First-principles data

the transition state for diffusion of O into the Si-terminated MnP-type RhSi(011) surface, axes b < a < c, the most weakly bound atom of an adsorbed layer of 5.1 O atoms/nm² (4 per cell), with the others left on the surface, between its most stable site on the surface and that up to 2.15 Å deep
functional: rev-vdW-DF2
remark: the saddle leads to a state with a displaced host atom
ν⊥(O) (lower of two modes perpendicular to the path, fixed host): 459 cm⁻¹
O vibrational frequency (higher of two transverse modes, frozen lattice): 726 cm⁻¹